Simulation summary

- BaPdGe3 (barium palladium germanide) [I4mm]: r2SCAN atomic volume 21.8 Å³ per atom
- CoAg2Cu3 intermetallic [P-3m1]: PBEsol atomic volume 13.1 Å³ per atom
- Pt8Ni intermetallic [I4/mmm]: PET-OMat-S (machine-learned potential) atomic volume 15.1 Å³ per atom
- TiWCoPt intermetallic [Pmmm]: PBEsol atomic volume 13.8 Å³ per atom
- PbFe2HfO6 [Pmn21]: HSE06 (remark: not the ground state) atomic volume 11.6 Å³ per atom
- Ta6CrRu intermetallic [I4/mmm]: MACE-MPA-0 (machine-learned potential) atomic volume 16.8 Å³ per atom
- CuPt3Co4O8 [R-3m]: PET-OMAD-S (machine-learned potential) atomic volume 9.9 Å³ per atom
- Ba2Ag2Zn4GaPb [C2]: PET-MAD-S 1.6 (machine-learned potential) atomic volume 24.0 Å³ per atom
- BeHg2S3 (beryllium mercury sulfide) [Cmc21]: r2SCAN atomic volume 21.4 Å³ per atom
- Ti4TaCo3 intermetallic [P4/mmm]: HSE06 atomic volume 13.9 Å³ per atom
- Au2MgGeS3Se [Cm]: r2SCAN atomic volume 23.1 Å³ per atom
- Sc3RhNi2Si3 (scandium rhodium nickel silicide) [Amm2]: PBEsol atomic volume 14.7 Å³ per atom
- Rh3Sn4 intermetallic [R-3m]: PBEsol atomic volume 19.8 Å³ per atom
- ordered Al0.375In0.625P [C2/m]: PBEsol atomic volume 19.1 Å³ per atom
- NbVMoSi2 (niobium vanadium molybdenum silicide) [Cmmm]: HSE06 atomic volume 14.2 Å³ per atom
- CaZnAl intermetallic [Imm2]: SevenNet-l3i5 (machine-learned potential) atomic volume 22.0 Å³ per atom